DFT results

[r²SCAN] La2AgO4 in P21/c: energy of formation = -2.5 eV per atom
[r2SCAN+rVV10] hexagonal V₃As₂Se₃ in P6₃/mmc, no. 194: density = 5.90 g/cm³, energy above competing phases = 253 meV/atom, cohesive energy = 4.20 eV/atom, states at Fermi level = 0.51 per eV per atom
[r²SCAN] tetragonal Fe₂Pd₃Si in P4/mmm, no. 123: shear modulus = 53 GPa, Young's modulus = 145 GPa
[r²SCAN] β-zirconium molybdate(110): ionization potential = 9.2 eV
[r²SCAN] NiTi6N7 in R-3, (21-31) surface: work function = 4.0 eV
[r2SCAN+U] orthorhombic CrV₂O₃F₃ in Pmn2₁, no. 31: density = 4.41 g/cm³, energy above competing phases = 11 meV/atom
[r2SCAN+rVV10] monoclinic Bi₂ZnZrO₆ in Cc, no. 9: energy of formation = -2.1 eV per atom
[r²SCAN] monoclinic SrFe₄Si₂P₂ in C2/m, no. 12: density = 4.99 g/cm³, energy above competing phases = 211 meV/atom, cohesive energy = 4.41 eV/atom, states at Fermi level = 0.58 per eV per atom